Computed values

Crystal	Symmetry	Case	Theory	Remark	Result
beta-gallium(III) oxide	-	(Gaᵢ + Ca_{Ga}) complex, charge +1, spin 1/2, on the Ga site with 6 O at a mean 2.00 Å, about C1 symmetry, nucleus: O with 3 Ga at 1.86 to 1.99 Å, 2.96 Å from the atom with the most spin	PBEsol on HSE06 geometries	this charge is never the stable one	isotropic ¹⁷O hyperfine constant A_iso -82.0 MHz; electron–nuclear dipolar coupling constant T for ¹⁷O (A∥ = A_iso + 2T) -11.6 MHz; electric quadrupole interaction constant eQV_zz/h of O-17 5.62 MHz; Voronoi spin population of the atom 0.082 electrons
HfN	Fm-3m	interstitial Cl, most stable site, Cl takes a site of N and pushes that atom out, Cl next to 4 N and 6 Hf, host N displaced off the lattice sites, Cl taken from Cl2 gas	PBEsol on rescaled r2SCAN geometries	not checked against measurements; the small cell strains the interstitial, raising its energy	solution energy E_sol excluding zero-point energy 7.48 eV; heat of solution with the ZPE correction calculated in r2SCAN 7.53 eV
single-layer SnS-type SiGeSe₂ with upper Si/Se and lower Ge/Se atoms	-	in a form with the polar displacement turned along the zigzag axis, on the polar form's lattice	DFT (r2SCAN)	not checked against measurements; the gap closes away from the polar form, so it's sensitive to the k-mesh	energy difference ΔE relative to the polar phase 1010.01 meV per 4-atom cell
a-InGaO (In:Ga = 1:5)	-	Ga atom (bonded to 4 O at 1.84 to 1.89 Å) (the highest in coupling of 3 such), defect-free, quenched sample 3	DFT (r2SCAN)	such values missed their lab check; a learned potential made the glass	NQCC C_Q for Ga-71 12.7 MHz; asymmetry η_Q of the quadrupole coupling tensor 0.34